Calculated properties

Formula; Space group; Functional; Result
EuIrSn2; Cmcm; GGA-PBEsol; "plasma frequency per spin channel 1.9 eV; density of states at the Fermi level per spin 0.31 per eV per atom; EPC constant λ (each spin) 0.19; transport electron-phonon coupling constant for each spin channel 0.20"
CaPd2Al3; P6/mmm; r²SCAN; "free-carrier plasma frequency 4.3 eV; ⟨v_F²⟩^(1/2) 0.57 ×10⁶ m/s; spin-summed Fermi-level DOS 0.38 per eV per atom; λ 0.35; transport EPC parameter 0.35; phonon energy ħω where cumulative λtr(ω) reaches λtr/2 18 meV"